DFT results

The recoil ejection of SiH from the surface of H/Si(110) with one H atop every surface Si atom (kick 25° from the outward normal at a random open azimuth to the group SiH as a whole, which has 3 Si-Si bonds to the surface and whose Si lies 1.22 Å below the highest atom, 1.25 nm² cell at 0 K) was studied in r²SCAN+rVV10 on r²SCAN geometries (remark: the same calculation in r2SCAN missed its lab check on differences between elements' cohesive energies), where its energy to remove a neutral SiH fragment to infinity without any relaxation equals 7.47 eV.